ZrSnPtS6 (Cm), neutral Zr vacancy, 36-atom cell; r²SCAN+rVV10 (remark: doubtful); maximum local spin moment 0.521 μ_B
Fe7 V6 (R-3m, No. 166), (10-11)-oriented surface, 11.8 Å film; SOGGA (remark: doubtful: it includes the strain energy of another functional's geometry); γ$_{surf}$ 3.52 J m⁻²
P3 Sc4 Te1 (P6$_3$/mmc, No. 194), neutral P vacancy (VP) (site 1 of 2), 48-atom cell; DFT (r2SCAN); density of states within about 0.4 eV of the Fermi energy 0.327 states/eV per atom
ordered W$_{0.5}$Mo$_{0.5}$GeSi (Amm2, No. 38); DFT (r2SCAN); length of lattice vector a 4.616 Å; b-axis length 4.621 Å; c-axis length 7.993 Å; calculated density 9.375 g/cm3; average nearest-neighbor distance 2.621 Å; shortest interatomic distance d$_{min}$ 2.612 Å